Compound; Symmetry; Functional; Remark; Result
Ir2Al3 intermetallic; I4/mmm; HSE; -; average DOS within approximately ±0.2 eV of the Fermi level 0.446 states/eV per atom
silver chromium bismuth bromide (AgCr2BiBr8); I422; PBEsol+U; not the ground state; highest spin moment of any atom 4.080 Bohr magnetons